Crystal	Case	Theory	Remark	log10 of the first-order rate constant for reaction of the adsorbed species, in s⁻¹, at 250 °C
pristine W(110)	reaction [C2H5O]* + Ru(tmm)(CO)3 → [C2H5O]Ru(tmm)(CO)2* + CO (Ru(tmm)(CO)3 = tricarbonyl(trimethylenemethane)ruthenium) at a full inhibitor layer of ethanol (bound by EtOH → C2H5O* + ½ H2; 6.7 per nm²), 10 Pa gas pressure, 1.48 nm² cell	transition-state theory on optB88-vdW//r²SCAN+rVV10	not checked against measurements; from a constrained structure, not a true saddle; with estimated vibrations	-39.5
amorphous SiO2 with 4.1 OH/nm²	reaction [C2H3O2]* + RuCpEt(CO)2 → [C2H3O2]Ru(C5H5)Et(CO)* + CO (RuCpEt(CO)2 = dicarbonyl(cyclopentadienyl)(ethyl)ruthenium) at a full inhibitor layer of acetic acid (bound by AcOH + OH* → C2H3O2* + H2O; 3.4 per nm²), less one molecule per cell,, 10 Pa gas pressure, 1.45 nm² cell	transition-state theory on optB88-vdW//r²SCAN+rVV10	not checked against measurements; an unconfirmed saddle; one patch of a glass that a learned potential made; the slab has a lower form; with estimated vibrations	-9.2